First-principles data

According to HSE06, RbCuCrCl6 (space group C2, monoclinic) has a theoretical band gap of 2.86 eV. According to HSE06, NaBaB5O9 (space group P21/c) has a theoretical band gap of 6.74 eV. According to r2SCAN+U, Ba2La4CuPtO10 (space group Cmmm, orthorhombic) has a theoretical band gap of 1.71 eV. According to HSE06, Na2ScSbSe4 (space group P2/m, monoclinic) has a theoretical band gap of 1.77 eV. According to HSE06, BiMn2SnO6 (space group P1, triclinic) has a theoretical band gap of 2.64 eV. According to HSE06, Fe3(P2O7)2 (space group P1, triclinic) has a theoretical band gap of 1.53 eV. At the HSE06 level, C4H2N2O4 (space group P2_12_12_1, orthorhombic) shows a theoretical band gap of 3.19 eV. At the HSE06 level, NiMnIO6 (space group C2/c) shows a theoretical band gap of 1.24 eV. At the r2SCAN+rVV10 level, C28H22Ag2Cl2O8 (space group P-1, triclinic) shows a theoretical band gap of 2.04 eV. At the HSE06 level, Ba2SnTeSe5 (space group Cmc2_1, orthorhombic) shows a theoretical band gap of 0.00 eV. At the HSE06 level, ZnGaAlTe2Se2 (space group P1, triclinic) shows a theoretical band gap of 2.38 eV. At the HSE06 level, UO2(C2O4)·3H2O (space group P2_1/c, monoclinic) shows a theoretical band gap of 4.33 eV. At the HSE06 level, Na2SrTa2O7 (space group I4/mmm, tetragonal) shows a theoretical band gap of 3.61 eV. At the r2SCAN level, Ba2Al2Sn5 (space group P4/mmm, tetragonal) shows a theoretical band gap of 0.00 eV. According to HSE06, O (space group Fmmm, orthorhombic) has a theoretical band gap of 4.38 eV. According to HSE06, Rb2AgU2S6 (space group C2/m, monoclinic) has a theoretical band gap of 0.53 eV. According to HSE06, Li2MgHfO4 (space group I-4m2, tetragonal) has a theoretical band gap of 5.25 eV. According to HSE06, KAgPS3 (space group C2/m, monoclinic) has a theoretical band gap of 2.55 eV. At the r2SCAN level, Mn2TiAl (space group P4/mmm) shows a theoretical band gap of 0.00 eV. At the r2SCAN+rVV10 level, Y6Ge3TeSe2 (space group C2/m) shows a theoretical band gap of 0.00 eV. According to HSE06, Sr2AcBiO6 (space group P2_1/c, monoclinic) has a theoretical band gap of 3.39 eV. At the HSE06 level, NiPt (space group P2, monoclinic) shows a theoretical band gap of 0.00 eV. In the lab, Pt0.5Ni0.5 (alloy, disordered fcc, Fm-3m) shows a band gap of 0 eV (a metal, no gap). According to GW (G₀W₀@r2SCAN), Ca2Ge7O16 (space group P-4b2) has a theoretical band gap of 5.99 eV. Measurements on it find an optical gap of 5.5 eV (powder, diffuse reflectance). According to r2SCAN, KBa2AcF8 (space group I-4m2, tetragonal) has a theoretical band gap of 7.38 eV. According to HSE06, C3H7NO (space group P-1, triclinic) has a theoretical band gap of 5.72 eV. At the HSE06 level, ZnCrPa2O8 (space group C2/m) shows a theoretical band gap of 2.25 eV. At the HSE06 level, TlNiPuF6 (space group P-31c, trigonal) shows a theoretical band gap of 3.86 eV. At the HSE06 level, VOF3 (space group P2_12_12_1, orthorhombic) shows a theoretical band gap of 4.92 eV. According to HSE06, Y2MgNiO6 (space group P2_1/c, monoclinic) has a theoretical band gap of 3.00 eV. At the HSE06 level, BaCu2Ge (space group Pmmn, orthorhombic) shows a theoretical band gap of 0.00 eV. At the HSE06 level, (O2)FeF6 (space group P-1) shows a theoretical band gap of 2.79 eV. According to HSE06, FePt2Cu2 (space group C2/m, monoclinic) has a theoretical band gap of 0.00 eV.